DFT results

| Formula | Space group | Theory | Result |
|---|---|---|---|
| Ag2HfTiO5 | Cmm2 | r²SCAN | crystal density 7.01 g/cm^3; decomposition energy (negative if stable) 72 meV per atom; E_coh 5.80 eV atom⁻¹ |
| Bi2IrTe6V | Pc, monoclinic | r²SCAN+rVV10 | heat of formation -0.3 eV atom⁻¹ |